Calculated properties

The recoil ejection of AlF from the surface of bare α-Al2O3(0001) treated so that O is replaced by 2 F (10.2 per nm²) (kick along the outward normal to the group AlF as a whole with ligands that it shared with its neighbours, which has 1 Al-O, 3 Al-F and 1 F-Al bonds to the surface and whose Al lies 2.74 Å below the highest atom, 1.37 nm² cell at 0 K, one trajectory after a recoil of 19.17 eV, the departing fragment being the kicked atoms with any ligands that hung on them, less any that have broken away) was studied in r2SCAN molecular dynamics, where its maximum decelerating force on the outgoing fragment equals 7.04 eV/Å and its height gained by the departing fragment at the maximum pull-back force equals 2.50 Å.

The recoil ejection of Si from the surface of α-cristobalite SiO2(101) with 4.9 Si–H per nm² (kick along the outward normal to the Si atom, which has 4 Si-O bonds to the surface and lies 2.36 Å below the highest atom, 1.63 nm² cell at 0 K, one trajectory after a recoil of 30.41 eV, the departing fragment being the kicked atoms with any ligands that hung on them, less any that have broken away) was studied in r2SCAN molecular dynamics, where its maximum decelerating force on the outgoing fragment equals 13.36 eV/Å and its height gained by the departing fragment at the maximum pull-back force equals 0.54 Å.

Within r2SCAN molecular dynamics, the recoil ejection of Hf(OH) from the surface of amorphous HfO2 surface with 6.7 OH per square nanometre (kick along the outward normal to the group Hf(OH) as a whole, which has 5 Hf-O bonds to the surface and whose Hf lies 3.64 Å below the highest atom, 1.19 nm² cell at 0 K, one trajectory after a recoil of 21.96 eV, the departing fragment being the kicked atoms with any ligands that hung on them, less any that have broken away) (remark: may be off, as the trajectory didn't conserve energy well; a learned potential made the glass) is found to have a maximum decelerating force on the outgoing fragment of 7.03 eV/Å and a height gained by the departing fragment at the maximum pull-back force of 1.17 Å.